{"compound": "CaLa₂ZrO₆", "space_group": "#146", "method": "r2SCAN", "heat of formation [eV atom⁻¹]": -3.6}
{"compound": "Sn₂P₂O₇", "space_group": "#109", "method": "r2SCAN", "heat of formation [eV atom⁻¹]": -2.0}
{"compound": "Ti₂Ta₃WOs₄", "space_group": "#166", "method": "PBE", "heat of formation [eV atom⁻¹]": -0.5}
{"compound": "Y₅CdAs₄", "space_group": "#87", "method": "r2SCAN", "heat of formation [eV atom⁻¹]": -1.4}
{"compound": "monoclinic La₂NiMnO₆", "method": "B3LYP", "heat of formation [eV atom⁻¹]": -2.8}
{"compound": "Ba₂FeSnO₆", "space_group": "#107", "method": "r2SCAN", "heat of formation [eV atom⁻¹]": -2.3}
{"compound": "TlCu(SeO₄)(OH)", "space_group": "#11", "method": "r²SCAN+rVV10", "heat of formation [eV atom⁻¹]": -0.9}
{"compound": "SrTa₂O₆", "space_group": "#162", "method": "r2SCAN", "heat of formation [eV atom⁻¹]": -3.3}
{"compound": "ZnBeGe₂N₄", "space_group": "#25", "method": "r²SCANh", "heat of formation [eV atom⁻¹]": -0.5}
{"compound": "Bi₂Si₂O₇", "space_group": "#2", "method": "r2SCAN", "heat of formation [eV atom⁻¹]": -2.2}
{"compound": "Mo₅O₂F₁₃", "space_group": "#65", "method": "r2SCAN", "heat of formation [eV atom⁻¹]": -2.5}
{"compound": "WSi2", "space_group": "Cmcm", "method": "PBE", "heat of formation [eV atom⁻¹]": 0.1, "expt.": "WSi2 (C11 tetragonal, I4/mmm): formation enthalpy -22 kcal/mol"}